crystal & symmetry & functional & remark & result & expt. \\
\hline
Ti$_{2}$ReIr$_{2}$CoAl$_{2}$ & P-4m2 & AM05 & - & ΔH$_{f}$ -0.74 eV atom⁻¹ & - \\
AlB2-type TiB$_{2}$ & P6/mmm & GGA-PBEsol & - & ΔH$_{f}$ -1.13 eV atom⁻¹ & formation enthalpy = -323.84 kJ/mol (AlB2 type, 298 K) \\
ordered MnIn$_{0.5}$Al$_{0.5}$ & P4/mmm & HLE17 & doubtful: the cells may differ in a second way, such as a distortion that only some of them made, so their differences needn't come from the stated change & net magnetization 1.64 μB per atom & - \\
SrAu3Ni2 & P6/mmm & GGA-PBEsol & - & electronic DOS in a window of about ±0.2 eV centered on the Fermi energy 0.611 states/eV per atom; spin polarization ratio near the Fermi energy -15.00 %; Voigt–Reuss–Hill shear modulus 52.05 GPa; Young's modulus E in the Hill approximation 137.1 GPa; elastic tensor component C$_{11}$ 177.5 GPa; elastic tensor component C$_{12}$ 88.49 GPa & - \\
GeSiO4 & P-421m & HSE06@PBE & - & calculated energy band gap 5.10 eV & - \\
ordered Ge$_{0.2}$Si$_{0.8}$ & I4$_{1}$/amd & GFN1-xTB (tight binding) & - & Voigt–Reuss–Hill shear modulus 43.46 GPa; Young's modulus E in the Hill approximation 110.8 GPa; elastic tensor component C$_{11}$ 146.5 GPa; elastic tensor component C$_{12}$ 38.69 GPa; elastic tensor component C$_{13}$ 60.67 GPa; elastic tensor component C$_{33}$ 122.7 GPa & Ge0.2Si0.8 (alloy, Fd-3m): Young's modulus = 141 GPa (polycrystal, n-type, ball milled, spark plasma sintered, nanoindentation) \\
Au & R-3m & r2SCAN+rVV10 & - & electronic DOS in a window of about ±0.2 eV centered on the Fermi energy 0.277 states/eV per atom; average v$_{F}$ 13.59 10⁵ m/s & - \\
BaSnHf$_{2}$O$_{6}$ & Pmm2 & GGA-PBEsol & - & electron effective mass m* 0.88 m_e & - \\